DFT results

crystal & symmetry & method & theoretical band gap [eV] \\
\hline
BiF3 & Pnma & r2SCAN meta-GGA & 5.3 \\
CuScSe2 & I-42d, tetragonal & HSE06 hybrid DFT & 2.1 \\
SrMg2As2 & P-3m1, trigonal & HSE06 hybrid DFT & 1.9 \\
Sr3B2S6 & C2/c, monoclinic & r2SCAN meta-GGA & 2.7 \\
brownmillerite Sr2In2O5 & Ima2, orthorhombic & r2SCANh & 2.2 \\
ZrVF6 & Fm-3m & HSE06 hybrid DFT & 3.2 \\
Y2Cu2O5 & Pna2_1, orthorhombic & HSE06 hybrid DFT & 3.6 \\
Cd2Ge2Sb3P & C2, monoclinic & HSE06 hybrid DFT & 0.4 \\